* Sn2GeC (space group P3m1): GGA-PBEsol density 6.171 g/cm³, mean distance to the nearest neighbour 2.308 Å, lattice constant a 3.893 Å, lattice constant c 13.21 Å, mean distance from the C site to its 4 nearest neighbours 2.294 Å
* tetragonal K$_2$AuTlI$_6$ (potassium gold thallium iodide) (space group P4/mmm): WC (remark: doubtful: it includes the strain energy of another functional's geometry) energy of formation -0.83 eV/atom
* tetragonal BaPbSn$_2$O$_6$ (barium lead tin oxide) (space group P4/mmm): HSE06@PBE calculated smallest direct gap 3.633 eV
* orthorhombic P (space group Cmce), under 1 GPa pressure: PBE+D3(BJ) lowest optical phonon at the zone centre (negative if imaginary) 79.66 cm⁻¹
* monoclinic InAlSb$_2$ (indium aluminum antimonide) (space group Cm), (010) plane strained biaxially by +0.75%: optB88-vdW mean electron mass 0.03 m_e
* rhombohedral TaNbC$_2$ (tantalum niobium carbide) (space group R-3m), (0001) plane strained biaxially by -0.5%: LDA volume 10.8 Å³/atom
* cubic Al$_3$GaSb$_4$ (aluminum gallium antimonide) (space group P-43m), (001) plane strained biaxially by -2%: HSE06@PBE calculated smallest direct gap 1.202 eV
* luzonite-type Ga$_3$InN$_4$: PET-OMAD-S (machine-learned potential) Vickers hardness (empirical estimate) 12.47 GPa, longitudinal speed of sound in a polycrystal 6.567 km/s, transverse speed of sound in a polycrystal 3.596 km/s, elastic Debye temperature 516.4 K